{"compound": "Sc2BiSb", "space_group": "P63/mmc", "system": "(10-11) surface, ending in half a plane of Sb over Bi", "method": "r2SCAN+rVV10", "surface energy γ [J/m^2]": 1.12}
{"compound": "Ca5Ge3(001) surface", "space_group": "I4/mcm", "system": "Ge-terminated, with 2 Ca beneath and, on the other side, terminated by 2 Ca, with CaGe2 beneath", "method": "DFT-r2SCAN", "average surface energy [J/m^2]": 1.02, "mean direction-averaged surface stress (tensile positive) [N/m]": -0.6}